Computed values

BaAlAsPO8 (space group P3m1) by LAK -> density of states within about 0.4 eV of the Fermi level 0.528 states/eV per atom